NbReSi (Ima2), r2SCAN structure, axes c < a < b by PBEsol -> ballistic-limit conductance per cross-sectional area, current crossing the (111) plane 0.230 ×10¹⁵ S/m²
a-In–Ga–Zn–O with cation ratio In:Ga:Zn = 2:1:3, O atom (neighbours Ga at 1.81 Å (which has 3 O), In at 2.12 Å (6 O), Ga at 2.12 Å (5 O); 5.46 Å from the defect) at an O vacancy holding one H (charge 0; as H on metal; the missing O was bonded to 1 In and 3 Zn; nearest metals Zn at 1.9 Å, Zn at 2.2 Å, In at 2.2 Å, Zn at 2.4 Å and Zn at 3.2 Å) by r2SCAN (remark: a learned potential made the glass; it may ionize in a larger cell; this form is never the stable one in HSE06) -> s-projected atomic spin population (PAW sphere) 0.005 electrons, p-projected spin density integrated over the atomic PAW sphere 0.060 electrons
two-atom system of uncharged C and Ag in free space, in the lowest electronic state located by scalar-relativistic r²SCAN -> E(HOMO) at a distance of 0.45 Å -4.76 eV, E(HOMO) at a distance of 0.5 Å -5.29 eV, E(HOMO) at a distance of 0.6 Å -4.45 eV, E(HOMO) at a distance of 0.7 Å -4.28 eV, E(HOMO) at a distance of 0.8 Å -4.32 eV, E(HOMO) at a distance of 0.9 Å -4.46 eV
bare (001) surface of the monoclinic polymorph of WO3, ordered monolayer of the amine C6H7N (R-NH2 → RNH2*, R = phenyl), packing density 1.84 molecules/nm², 1 per supercell by r²SCAN+rVV10 on rev-vdW-DF2 geometries (remark: not checked against measurements) -> SAM formation energy per molecule vs the unfunctionalized surface and gas-phase precursor (negative if exothermic) -1.62 eV